First-principles data

Q: What does r²SCAN+U give for Mn2(SO3)(OH)2 in Pnma?
A: The distance to the next valence band of its spin is 0.00 eV.